Simulation summary

Compound  Symmetry  System  Method  Remark  Result
hexagonal gallium selenide (GaSe)  P6̄m2  freestanding sheet, 1 layer  PBE+D3(BJ)  -  hole eff. mass (directional harmonic avg.) 3.019 m0
YScInN3  Imm2  -  LDA  -  hole eff. mass (directional harmonic avg.) 0.608 m0
2H-tin disulfide  P3̄m1  freestanding sheet, 2 layers  PBE+D3(BJ)  -  hole eff. mass (directional harmonic avg.) 0.451 m0
monoclinic SnPtS₄  C2/m  -  r²SCAN  doubtful  hole eff. mass (directional harmonic avg.) 0.530 m0
monoclinic Na₅InSe₂S₂  P2₁  -  vdW-DF-cx  -  hole eff. mass (directional harmonic avg.) 0.605 m0; E_mix (ref. Na₅InS₄ and Na₅InSe₄, both P21/m) 1.859 meV/atom
β-GaS  P63/mmc  sheet, 1 layer  PBE+D3(BJ)  -  hole eff. mass (directional harmonic avg.) 4.393 m0
orthorhombic antimony telluride (Sb₂Te₃)  Pnma  freestanding sheet, 1 layer  LDA  -  hole eff. mass (directional harmonic avg.) 0.469 m0
Tl2Ga2SeTe2S  Pm  -  PBEsol  doubtful: the gap is so narrow that the bands may be inverted  hole eff. mass (directional harmonic avg.) 0.458 m0